Simulation summary

Compound  Case  Method  Remark  Q_Bader of Pt (ground state) [e]  QTAIM charge of Pt in the presence of the core hole, including the hole's charge [e]  Full span of initial-state Pt 4f7/2 XPS shifts within the set of like atoms (highest − lowest) [eV]
pristine Pt(111)  surface Pt atom (bonded to 2 H and 9 Pt; 0.1 Å above the adsorbate-free surface's top heavy atom; one of 2 alike) beside reacted Si2H6 (split into 2 × SiH (on Pt) and 4 × H (on Pt)), coverage 0.94 per nm²  r2SCAN on r2SCAN+rVV10 geometries  other products may be lower  -0.01  0.06  0.15